cubic Li-Rh-Al compound LiRhAl2 in Fm-3m, No. 225 by r2SCAN -> density of states within about 0.2 eV of the Fermi level 0.356 states/eV per atom, mean Fermi velocity 8.569 10⁵ m/s
wurtzite ZnS in P63mc by GW (G0W0 from PBE) -> theoretical band gap 3.44 eV [experiment: band gap = 3.91 eV (2H, 2 K, gap at Gamma)]